{"formula": "rhombohedral BiSc₂Se", "sg": "R3̄m", "xc": "DFT-r2SCAN", "C11 [GPa]": 125, "C12 [GPa]": 36.6, "C13 [GPa]": 54.3, "C33 [GPa]": 121, "C44 [GPa]": 59.2, "C14 [GPa]": 17.2}